Calculations on HfWO4 in P-1 with DFT (r2SCAN) yield a total magnetic moment per atom of 0.00 μ_B/atom.
Calculations on pyroxmangite (MnSiO3) in P-1 with r2SCAN+U (remark: the magnetic order is undecided) yield a total magnetic moment per atom of 0.00 μ_B/atom.